Formula & Symmetry & Theory & Result \\
\hline
CaC$_2$S$_2$O$_6$F$_6$ & R$\bar{3}$, #148 & an optimally tuned hybrid (PBE-based) & calculated energy difference ΔE$_g$ between the smallest direct and fundamental band gaps using the optimally tuned (OT) hybrid 0.11 eV; optimally tuned short-range exact-exchange fraction 43.9 %; spatial spread of the Wannier orbital on which the hybrid functional is tuned 2.71 Å² \\
Ca$_2$SF$_2$ & P$\bar{3}$m1, #164 & an optimally tuned hybrid (PBE-based) & calculated energy difference ΔE$_g$ between the smallest direct and fundamental band gaps using the optimally tuned (OT) hybrid 0.01 eV; optimally tuned short-range exact-exchange fraction 37.6 %; spatial spread of the Wannier orbital on which the hybrid functional is tuned 2.53 Å² \\
alpha-YSF & P4/nmm, #129 & an optimally tuned hybrid (PBE-based, with a spin-orbit correction) & calculated energy difference ΔE$_g$ between the smallest direct and fundamental band gaps using the optimally tuned (OT) hybrid 0.00 eV \\
MgCN$_2$ & R$\bar{3}$m, #166 & an optimally tuned hybrid (PBE-based) & calculated energy difference ΔE$_g$ between the smallest direct and fundamental band gaps using the optimally tuned (OT) hybrid 0.74 eV; optimally tuned short-range exact-exchange fraction 36.4 %; spatial spread of the Wannier orbital on which the hybrid functional is tuned 3.23 Å² \\
orthorhombic perovskite ScLaO$_3$ & - & an optimally tuned hybrid (PBE-based, with a spin-orbit correction) & calculated energy difference ΔE$_g$ between the smallest direct and fundamental band gaps using the optimally tuned (OT) hybrid 0.00 eV \\
TaAlO$_4$ & C2/m, #12 & an optimally tuned hybrid (PBE-based, with a spin-orbit correction) & calculated energy difference ΔE$_g$ between the smallest direct and fundamental band gaps using the optimally tuned (OT) hybrid 0.32 eV \\
GaNbF6 & R-3 & an optimally tuned hybrid (PBE-based, with a spin-orbit correction) & calculated energy difference ΔE$_g$ between the smallest direct and fundamental band gaps using the optimally tuned (OT) hybrid 0.00 eV \\
LiSO$_3$F & C2/m, #12 & an optimally tuned hybrid (PBE-based) & calculated energy difference ΔE$_g$ between the smallest direct and fundamental band gaps using the optimally tuned (OT) hybrid 0.00 eV; optimally tuned short-range exact-exchange fraction 45.2 %; spatial spread of the Wannier orbital on which the hybrid functional is tuned 2.51 Å² \\
calcite-type AlBO$_3$ & - & an optimally tuned hybrid (PBE-based) & calculated energy difference ΔE$_g$ between the smallest direct and fundamental band gaps using the optimally tuned (OT) hybrid 0.11 eV; optimally tuned short-range exact-exchange fraction 35.0 %; spatial spread of the Wannier orbital on which the hybrid functional is tuned 0.81 Å² \\
B2 CaO & - & an optimally tuned hybrid (PBE-based) & calculated energy difference ΔE$_g$ between the smallest direct and fundamental band gaps using the optimally tuned (OT) hybrid 0.35 eV; optimally tuned short-range exact-exchange fraction 26.9 %; spatial spread of the Wannier orbital on which the hybrid functional is tuned 1.25 Å² \\